Computed values

| compound | space group | case | functional | remark | result |
|---|---|---|---|---|---|
| hydrolysis of the Si–O bond in the SiO₂ cluster model Si(OH)₂F-OSiH₃ by H2O in aqueous solution | - | 4 additional explicit water molecules, pure water, associative pathway, not the lowest one found | ωB97M-V/SMD//B3LYP-D4 | this method missed its lab check | activation free energy at 25 °C (largest rise from the reactants or any earlier minimum) 56.7 kJ/mol |
| zinc-blende ZnS | F-43m, #216 | point defect Cd_{Zn} | r2SCAN | - | Q_Bader(Cd), q = 0 0.92 e |